DFT results

r2SCAN+D3(BJ) predicts that ordered Hg0.8Zn0.2Se0.4Te0.6 (Imm2, orthorhombic) (remark: doubtful: it includes the strain energy of another functional's geometry) has an enthalpy of formation of -0.27 eV per atom.

r2SCAN predicts that Y3Sc2Ga2N7 (I4/mmm, tetragonal) has a hole effective mass mh* harmonically averaged over directions of 0.360 mₑ.

PET-MAD-S 1.6 (machine-learned potential) predicts that 3C-SiC (F-43m) (+1.5% biaxial strain in the (110) plane) has a κl,avg (300 K) of 412.3 W m-1 K-1 and an isotropic average of the lattice thermal conductivity tensor at 300 K in the absence of isotopic disorder of 463.6 W m-1 K-1. Experimentally, unstrained SiC (β (3C), F-43m) has a thermal conductivity of 490 W/(m K) (single crystal, 300 K).

rev-vdW-DF2 predicts that In3Sc2Os (P4/mmm) has a volume per atom of 22.3 A^3/atom.